Calculated properties

Ba6PdPtIn [P312]
functional: DFT (r2SCAN)
imaginary part of the interband dielectric function at 3 eV: 3.3
imaginary part of the interband dielectric function at 5 eV: 2.6

La4Pt3Te [P63/mmc]
functional: DFT (r2SCAN)
imaginary part of the interband dielectric function at 0.5 eV: 74
imaginary part of the interband dielectric function at 0.75 eV: 49
imaginary part of the interband dielectric function at 1 eV: 23
imaginary part of the interband dielectric function at 1.25 eV: 23
imaginary part of the interband dielectric function at 1.5 eV: 27
imaginary part of the interband dielectric function at 2 eV: 8.8

Rh7Pt5 [C2/m]
functional: DFT (r2SCAN)
imaginary part of the interband dielectric function at 0.5 eV: 125
imaginary part of the interband dielectric function at 0.75 eV: 75
imaginary part of the interband dielectric function at 1 eV: 57
imaginary part of the interband dielectric function at 1.25 eV: 46
imaginary part of the interband dielectric function at 1.5 eV: 39
imaginary part of the interband dielectric function at 2 eV: 26

YNiPdSi2 [I-4m2]
functional: DFT (r2SCAN)
imaginary part of the interband dielectric function at 3 eV: 10
imaginary part of the interband dielectric function at 5 eV: 7.8

Li15Pd4 [I-43d]
functional: DFT (r2SCAN)
imaginary part of the interband dielectric function at 3 eV: 5.6
imaginary part of the interband dielectric function at 5 eV: 1.7

Y2Pd4ZnGa3 [P-4m2]
functional: DFT (r2SCAN)
imaginary part of the interband dielectric function at 0.5 eV: 93
imaginary part of the interband dielectric function at 0.75 eV: 53
imaginary part of the interband dielectric function at 1 eV: 38
imaginary part of the interband dielectric function at 1.25 eV: 25
imaginary part of the interband dielectric function at 1.5 eV: 16
imaginary part of the interband dielectric function at 2 eV: 9.6

MgHf3Ru2 [P4/mmm]
functional: DFT (r2SCAN)
imaginary part of the interband dielectric function at 0.5 eV: 38
imaginary part of the interband dielectric function at 0.75 eV: 35
imaginary part of the interband dielectric function at 1 eV: 30
imaginary part of the interband dielectric function at 1.25 eV: 33
imaginary part of the interband dielectric function at 1.5 eV: 33
imaginary part of the interband dielectric function at 2 eV: 28

ScCuAu2 [Pmmn]
functional: DFT (r2SCAN)
imaginary part of the interband dielectric function at 3 eV: 10
imaginary part of the interband dielectric function at 5 eV: 8.7

BaRhInSn [R3m]
functional: DFT (r2SCAN)
imaginary part of the interband dielectric function at 3 eV: 7.9
imaginary part of the interband dielectric function at 5 eV: 6.4

Ca3Rh2P3 [Cmcm]
functional: DFT (r2SCAN)
imaginary part of the interband dielectric function at 0.5 eV: 21
imaginary part of the interband dielectric function at 0.75 eV: 24
imaginary part of the interband dielectric function at 1 eV: 24
imaginary part of the interband dielectric function at 1.25 eV: 16
imaginary part of the interband dielectric function at 1.5 eV: 14
imaginary part of the interband dielectric function at 2 eV: 9.6

SrRh2GaSi [P4/nmm]
functional: DFT (r2SCAN)
imaginary part of the interband dielectric function at 0.5 eV: 38
imaginary part of the interband dielectric function at 0.75 eV: 59
imaginary part of the interband dielectric function at 1 eV: 43
imaginary part of the interband dielectric function at 1.25 eV: 29
imaginary part of the interband dielectric function at 1.5 eV: 25
imaginary part of the interband dielectric function at 2 eV: 13

Ti5NiPd4 [P4/mmm]
functional: DFT (r2SCAN)
imaginary part of the interband dielectric function at 3 eV: 14
imaginary part of the interband dielectric function at 5 eV: 11

CaMg2Ru [Cmcm]
functional: DFT (r2SCAN)
imaginary part of the interband dielectric function at 3 eV: 10
imaginary part of the interband dielectric function at 5 eV: 3.2

Zr8Sb [I4/mmm]
functional: DFT (r2SCAN)
imaginary part of the interband dielectric function at 0.5 eV: 112
imaginary part of the interband dielectric function at 0.75 eV: 75
imaginary part of the interband dielectric function at 1 eV: 59
imaginary part of the interband dielectric function at 1.25 eV: 34
imaginary part of the interband dielectric function at 1.5 eV: 28
imaginary part of the interband dielectric function at 2 eV: 21

Y2CuZn3Ga4 [P-4m2]
functional: DFT (r2SCAN)
imaginary part of the interband dielectric function at 0.5 eV: 49
imaginary part of the interband dielectric function at 0.75 eV: 36
imaginary part of the interband dielectric function at 1 eV: 28
imaginary part of the interband dielectric function at 1.25 eV: 23
imaginary part of the interband dielectric function at 1.5 eV: 24
imaginary part of the interband dielectric function at 2 eV: 22

Y3IrIn3Ge2 [P-62m]
functional: DFT (r2SCAN)
imaginary part of the interband dielectric function at 3 eV: 20
imaginary part of the interband dielectric function at 5 eV: 8.2